DFT results

Compound; Symmetry; Method; EFG Vzz (Se) [×10²¹ V/m²]; ηQ(Se)
In3Se; Imma; r2SCAN+rVV10; -9.07; 0.53